First-principles data

formula & symmetry & theory & volume [Å³/atom] \\
\hline
ScAg$_3$Zn$_8$ & P3m1 & HSE06 & 16 \\